Calculated properties

According to BEEF-vdW, Be3P2 (I-42d) has a volumetric mass density of 2.25 g/cm^3. When Be3P2 (cubic, anti-Mn2O3 type, Ia-3) is measured, the density is 2.25 g/cm³ (298 K).